Computed values

- Gd₂OS₂ (P2₁/c, monoclinic), (110) slab, 10.6 Å thick film: HSE06 hybrid DFT magnetic moment per atom 2.8 μB per atom
- CoPt₃Ni₂Al₆ (C2/m, monoclinic), substitutional Ga impurity at the Al site (next to 2 Co, 2 Ni and 4 Pt), 1 of 12 replaced: BEEF-vdW (remark: not the ground state; doubtful: it includes the strain energy of another functional's geometry) energy of substitution 0.9 eV
- Cu₇Ge (Fm3̄m, cubic): DFT-LDA (remark: doubtful) near-Fermi-level density of states (DOS, window half-width ≈ 0.4 eV) 0.308 states/eV per atom
- CuSiAsS (R3m, rhombohedral), (112̄0) slab, 5.6 Å thick film: HISS (remark: doubtful) WF 5.8 eV